DFT results

We ran OFR2 on a substitutional nickel impurity at the iron site (Ni$_\text{Fe}$) in hexagonal CoFe (space group No. 187) (1 in 18) and found that its D(E) averaged from about 0.4 eV below to about 0.4 eV above E$_F$ is 1.157 states/eV per atom, its spin polarisation in the vicinity of the Fermi level is -66.88 %, its total spin magnetic moment of the cell is 75.96 μB and its largest on-site spin moment is 2.659 μB.

We ran HISS+SOC on hexagonal barium digermanide (BaGe$_2$) (space group No. 191) (remark: doubtful) and found that its D(E) averaged from about 0.4 eV below to about 0.4 eV above E$_F$ is 0.449 states/eV per atom.

We ran optB88-vdW on W substituting for Zr in ZrSi2 (space group C2/c) (1 in 10) and found that its D(E) averaged from about 0.4 eV below to about 0.4 eV above E$_F$ is 0.338 states/eV per atom.

We ran r2SCAN meta-GGA on monoclinic Ta$_8$Nb$_2$C$_7$S (space group No. 12) (middle pair) and found that its D(E) averaged from about 0.4 eV below to about 0.4 eV above E$_F$ is 0.347 states/eV per atom and its binding energy E$_b$ of the defect pair (negative for attraction) is 0.122 eV.

We ran r2SCAN+SOC on tetragonal Sr$_2$Rh$_3$PdGe$_4$ (space group No. 115) and found that its D(E) averaged from about 0.4 eV below to about 0.4 eV above E$_F$ is 0.591 states/eV per atom.

When a substitutional gold impurity at the zinc site (Au$_\text{Zn}$) in hexagonal Nb$_4$ZnC$_2$P (space group No. 187) (1 in 4) is calculated with LDA+SOC, the D(E) averaged from about 0.4 eV below to about 0.4 eV above E$_F$ is 0.338 states/eV per atom.

We ran HISS on Ga substituting for Al (10-fold site) in PdAl2 (space group Pnma) (1 in 16) and found that its D(E) averaged from about 0.4 eV below to about 0.4 eV above E$_F$ is 0.159 states/eV per atom.

When neutral molybdenum on the selenium site (Mo$_\text{Se}$) (site 4 of 4) in orthorhombic NbWMo$_2$Se$_8$ (space group No. 44) (24-atom cell) is calculated with HLE17, the D(E) averaged from about 0.4 eV below to about 0.4 eV above E$_F$ is 0.217 states/eV per atom.